Computed values

According to MACE-MPA-0 (machine-learned potential), the Cu_{Ag} defect (site 3 of 3) in Ag5Zr (P4/mmm) (substitution level 1/20) has an energy of substitution of 0.2 eV.
According to r2SCAN meta-GGA, TiPt4 (Imma) has an E_f of -0.7 eV atom⁻¹.
According to DFT-LDA, VMoNb2S8 (P-6m2) (remark: doubtful: it includes the strain energy of another functional's geometry) has an E_f of -1.2 eV atom⁻¹.
According to vdW-DF3-opt1, Si substituting for Ga in GaAl2C (P63/mmc) (12.5% Si) has a density of electronic states g(E) within roughly 0.4 eV on either side of the Fermi level of 0.235 states/eV per atom.
According to DFT (PBEsol), ordered LaZnAl0.25In0.75 (Pm) has an atomic volume of 24 Å^3/atom.
According to TM, Pd4Te (Fdd2) has a calculated band-gap energy of 0.0 eV.
At the HSE06 hybrid DFT level, a film, in (10-10) orientation, of Ag5Pt (film thickness ca. 13 Å, Miller–Bravais indices {11-20} in the underlying hexagonal lattice) shows a calculated band-gap energy of 0.0 eV.
At the r2SCAN meta-GGA level, the neutral Sn_{Pd} defect in Sn4Ni2Pd (R-3m) (28-atom simulation cell) shows a density of electronic states g(E) within roughly 0.4 eV on either side of the Fermi level of 0.349 states/eV per atom.